Simulation summary

PBE gives monoclinic SnGe3C4 (#6) an energy of mixing from GeC and SnC in the R-3m structure of 51.28 meV/atom.